Calculated properties

Calculations on W2Pd3Pt3 (C222) with LDA (remark: doubtful: it includes the strain energy of another functional's geometry) yield a ΔHf of -0.18 eV per atom.
With r2SCAN, we obtain for a neutral Ga vacancy in Hf3GaN (Cmcm) (30-atom cell) an average outward displacement of the defect's nearest neighbors of -0.033 Å and a maximum displacement of a host atom from its unrelaxed position of 0.088 Å.
With LDA, we obtain for a Nb_Ta center in cubic TaCoSi (F-43m) (1 out of 8) (remark: doubtful: it includes the strain energy of another functional's geometry) an energy of substitution of 0.03 eV.
Calculations on a substitutional Bi impurity at the Al site in B2 RhAl (Pm-3m) (1 in 16) with HSE06 yield an energy of substitution of 5.12 eV.
Calculations on B2 VRu (Pm-3m) with PBEsol+DMFT yield a largest local d moment surviving at long times in the paramagnet of 0.438 μB and a largest instantaneous d-shell magnetic moment of 1.890 μB.
With HISS, we obtain for an In_Sc center in tetragonal ScCoBN (P4/nmm) (1 out of 8) an electronic DOS in a window of about ±0.4 eV centered on the Fermi energy of 0.096 states/eV per atom.
With PET-OMAD-S (machine-learned potential), we obtain for a Cd_In center (site 4 of 4) in tetragonal Ca2LaIn9 (P4/mmm) (1 out of 18) an energy of substitution of 0.18 eV.
With PET-OMAD-S+D3(BJ) (machine-learned potential), we obtain for In6Al2Sb5PAs2 (Imm2) a volume of 29.3 Å^3/atom.
With r2SCAN, we obtain for trigonal Mg3Ag2Ga4Al2 (P-3m1) an electronic DOS in a window of about ±0.4 eV centered on the Fermi energy of 0.249 states/eV per atom.
With LDA, we obtain for a neutral Zr interstitial in Hf2ZrS4Se2 (P-3m1) (36-atom cell, from the pure elements) (remark: doubtful: it includes the strain energy of another functional's geometry) a formation enthalpy of -2.51 eV.
Calculations on rhombohedral BaMg2Au (11-20) (R3m) (thickness t = 4.8 Å) with AM05 yield a vacuum work function of 1.67 eV.
Calculations on the (001) surface of Tl2CdGeSe4 (I-42m) (13.4 Å film) with r2SCAN yield a CBM depth below vacuum of 5.43 eV.
With r2SCAN, we obtain for rhombohedral Sc3HfPd4 (R-3m) an electronic DOS in a window of about ±0.2 eV centered on the Fermi energy of 0.659 states/eV per atom.
Calculations on a Re_Pd center in B2 PdCu (1 out of 16) with LDA (remark: doubtful) yield an electronic DOS in a window of about ±0.4 eV centered on the Fermi energy of 0.798 states/eV per atom.
With r2SCAN, we obtain for a neutral Mg vacancy (site 1 of 2) in Mg4CdZnO6 (C2/m) (24-atom cell) a total spin magnetic moment of the cell of 2 μB and a maximum site-projected spin moment of 0.434 μB.
With r2SCAN+rVV10, we obtain for a v_Sr⁰ center in rhombohedral SrB2MnO6 (R-3) (40-atom supercell, elemental reference states) (remark: doubtful: it includes the strain energy of another functional's geometry) a formation enthalpy of 11.47 eV.